Calculated properties

Task: estimate the r²SCAN result for orthorhombic Fe6NiRh (#65).
Answer: electron occupation of the 3d subshell per iron atom 6.7, band center ε_3d − EF of occupied Fe states -2.91 eV, electron occupation of the 3d subshell per nickel atom 8.7, band center ε_3d − EF of occupied Ni states -3.21 eV, electron occupation of the 4d subshell per rhodium atom 8.4 and band center ε_4d − EF of occupied Rh states -3.47 eV